At the HSE06 level, Pd on C's site in Si2CN4 (Aea2) shows a minimum Pd–N interatomic distance in charge state +2 of 1.87 Å, an off-center displacement of Pd (charge state +2) of 1.40 Å, a minimum Pd–N interatomic distance in charge state +1 of 1.84 Å, an off-center displacement of Pd (charge state +1) of 1.31 Å, a minimum Pd–N interatomic distance in charge state 0 of 1.89 Å and an off-center displacement of Pd (charge state 0) of 1.31 Å.